Simulation summary

Task: estimate the HSE06 (relaxed in HSE06) result for an O vacancy binding two H atoms in a-InGaZnO4 (remark: a learned potential made the glass; not checked against measurements; the RPA puts such levels lower in energy; some of its traps are shallow in r2SCAN, and may ionise in a larger cell).
Answer: standard deviation over sites of the transition level (+2/0) 0.22 eV and standard deviation over sites of the transition level (+2/0, after any downhill hop at each charge) 0.28 eV